First-principles data

Within r²SCAN, a periodically ordered alloy containing 1 Al_Ge per 16 Ge lattice sites in Ge [Fd-3m] (neutral Ge15Al supercell, space group F-43m, (111)[11-2] shear, all other stress components relaxed) is found to have an interatomic distance of the Ge-Ge neighbours stretched most by the load at 0% strain in shear of 2.454 angstrom, an interatomic distance of the Ge-Ge neighbours stretched most by the load at 1.4% strain in shear of 2.457 angstrom, an interatomic distance of the Ge-Ge neighbours stretched most by the load at 3.5% strain in shear of 2.461 angstrom, an interatomic distance of the Ge-Ge neighbours stretched most by the load at 7% strain in shear of 2.470 angstrom, an interatomic distance of the Ge-Ge neighbours stretched most by the load at 10.5% strain in shear of 2.481 angstrom and an interatomic distance of the Ge-Ge neighbours stretched most by the load at 14% strain in shear of 2.492 angstrom.